DFT results

dehydrated amorphous SiO₂ with strained, exposed Si sites and 1.4 free OH/nm², Sn atom (bonded to 4 N, and to O of the surface) of intact adsorbed Sn(NMe2)4, adsorbed at a surface density of 0.69 × 10¹⁴ per cm² by r2SCAN on r2SCAN+rVV10 geometries (remark: one small patch, and a learned potential made the glass; the surface is metastable, as it has a lower form) => Bader charge of Sn (ground state) 2.17 e, Bader charge of Sn (with the core hole, counting its charge) 2.35 e, adsorbate's gain of Bader electrons with the core hole (which overstates the charge transfer) 0.19